Simulation summary

GdLu(PO4)2 in I-4m2 by r2SCAN shifted to the HSE06 gap => ordinary refractive index at 589 nm 1.70, real part of the refractive index for E ∥ c at 589 nm 1.77
CuMnO4V in Cmcm by r2SCAN+U shifted to the HSE06 gap => refractive index along the a axis at 589 nm 2.38, refractive index for 589 nm light polarised parallel to the b-axis 2.52, real part of the refractive index for E ∥ c at 589 nm 3.06
LiNp3O12Tl2 in R-3m by r2SCAN shifted to the HSE06 gap with spin–orbit coupling => ordinary refractive index at 589 nm 2.44, real part of the refractive index for E ∥ c at 589 nm 2.17
Mn3O16P4Sb in Pm by r2SCAN+U shifted to the HSE06 gap => refractive index for 589 nm light polarised parallel to the b-axis 1.74, 589 nm refractive index along an indicatrix axis inclined at 36° to a 1.86, n(589 nm) at 37° from c 2.11
C14H20O3 in P-1 by r2SCAN+rVV10 shifted to the HSE06 gap => 589 nm refractive index along an indicatrix axis inclined at 35° to a 1.62, n(589 nm) at 38° from c 1.63, 589 nm refractive index along an indicatrix axis inclined at 49° to b 1.69
Ca3P4Sr2 in P21/c by r2SCAN shifted to the HSE06 gap => 589 nm refractive index along an indicatrix axis inclined at 35° to a 3.08, n(589 nm) at 11° from c 3.16, refractive index for 589 nm light polarised parallel to the b-axis 3.17
HgNi2O6Te in R3 by r2SCAN+U shifted to the HSE06 gap => ordinary refractive index at 589 nm 2.26, real part of the refractive index for E ∥ c at 589 nm 2.19
tritin tetroxide in Pbam by r2SCAN shifted to the HSE06 gap => refractive index along the a axis at 589 nm 2.23, refractive index for 589 nm light polarised parallel to the b-axis 2.41, real part of the refractive index for E ∥ c at 589 nm 2.78
Ag2Cl6KV in R3 by r2SCAN+U+rVV10 shifted to the HSE06 gap => ordinary refractive index at 589 nm 1.98, real part of the refractive index for E ∥ c at 589 nm 1.91
Fe2MnNaO12P3 in C2/c by r2SCAN+U shifted to the HSE06 gap => n(589 nm) at 44° from c 1.80, 589 nm refractive index along an indicatrix axis inclined at 35° to a 1.88, 589 nm refractive index along an indicatrix axis inclined at 29° to b 1.91
Ga2(SeO3)3 in P63/m by r2SCAN shifted to the HSE06 gap => ordinary refractive index at 589 nm 1.69, real part of the refractive index for E ∥ c at 589 nm 1.79
BaN8Si6 in Imm2 by r2SCAN shifted to the HSE06 gap => refractive index along the a axis at 589 nm 2.07, refractive index for 589 nm light polarised parallel to the b-axis 2.09, real part of the refractive index for E ∥ c at 589 nm 2.11
CsFeO4 in Pnma by r2SCAN+U shifted to the HSE06 gap => refractive index along the a axis at 589 nm 1.46, refractive index for 589 nm light polarised parallel to the b-axis 1.13, real part of the refractive index for E ∥ c at 589 nm 1.51
C14H20O8 in C2 by r2SCAN+rVV10 shifted to the HSE06 gap => refractive index for 589 nm light polarised parallel to the b-axis 1.55, 589 nm refractive index along an indicatrix axis inclined at 36° to a 1.59, n(589 nm) at 32° from c 1.60
GaI4NaRb2 in P2/m by r2SCAN+rVV10 shifted to the HSE06 gap => principal refractive index at 589 nm (axis nearly normal to the ab plane) 1.99, refractive index for 589 nm light polarised parallel to the b-axis 2.02, 589 nm refractive index along an indicatrix axis inclined at 4° to a 2.02
C26H46Si2 in P-1 by r2SCAN+rVV10 shifted to the HSE06 gap => 589 nm refractive index along an indicatrix axis inclined at 27° to a 1.60, 589 nm refractive index along an indicatrix axis inclined at 24° to b 1.61, n(589 nm) at 37° from c 1.74